crystal & symmetry & case & functional & remark & result \\
\hline
NaLiBi2Te4 & Pmma & 2 + 2 superlattice & DFT-PBEsol & doubtful: differences from other cells or methods may come from unequal k-meshes, smearings or other settings & average volume per atom 30.4 Å³/atom \\
MnNiSeTe & P3m1 & - & HSE03 & doubtful & total magnetic moment per atom 0.75 Bohr magnetons per atom \\
Ga2AlAs2Sb & Imm2 & - & DFT-PBE & - & E_f -0.28 eV atom⁻¹ \\
intermetallic Cu4CoNiSn2 & Amm2 & 1/1 superlattice & SevenNet-0 (machine-learned potential) & - & average volume per atom 13.8 Å³/atom \\